First-principles data

Q: What does r2SCAN meta-GGA give for YSc2Ga4 [I4/mmm]?
A: The absorption of a small sphere in water (400 to 700 nm) is 17 μm²/μm³ and the absorption of a small sphere in water (700 to 1350 nm) is 6.3 μm²/μm³.

Task: estimate the r2SCAN meta-GGA result for ThCr2Si2-type BaPd2As2.
Answer: absorption of a small sphere in water (400 to 700 nm) 29 μm²/μm³ and absorption of a small sphere in water (700 to 1350 nm) 8.3 μm²/μm³